Calculations on Ag2MgSnTe4 [I-4] with r2SCAN+rVV10 yield a ratio of bulk to shear moduli (K/G) of 3.40, a v_l of 3.29 km/s, a transverse sound velocity of 1.51 km/s, an average speed of sound of 1.71 km/s, a Debye temperature θ_D of 158 K and an amorphous limit of the lattice thermal conductivity of 0.34 W m-1 K-1.
Calculations on monoclinic FrMnHP₃O₁₀ [C2, no. 5] with r2SCAN+U yield an absolute local spin moment on Mn including SOC of 3.36 μB.
Calculations on monoclinic Na₃ScPu₂S₆ [C2/m, no. 12] with HSE06 yield a calculated E_g of 2.5 eV.
With r2SCAN+U, we obtain for triclinic Li₅Mn₃Cr₂O₁₀ [P1̄, no. 2] a ⟨V_Bader⟩(Li) of 2.9 Å3, a ⟨V_Bader⟩(Mn) of 7.7 Å3, a ⟨V_Bader⟩(Cr) of 7.6 Å3 and a ⟨V_Bader⟩(O) of 12.6 Å3.
Calculations on YPd2Ga5 [Immm] with r2SCAN yield a D(E_F) of 0.28 per eV per atom.
With r2SCAN, we obtain for hexagonal Nd₃BeCrS₇ [P6₃, no. 173] an average spin moment per Cr atom including induced moments of 2.88 μB.
Calculations on trigonal CaTcF₆ [P312, no. 149] with r2SCAN yield a ΔE_f of -3.1 eV/atom.
Calculations on trigonal BiGaTeO₆ [P312, no. 149] with r2SCAN shifted to the HSE06 gap yield a refractive index n (λ → ∞) of 2.10, a high-frequency dielectric constant ε_∞ of 4.40, a refractive index at 589 nm of 2.16, a long-wavelength refractive-index anisotropy of 0.006, a double refraction for 589 nm light of 0.010 and a V_d of 23.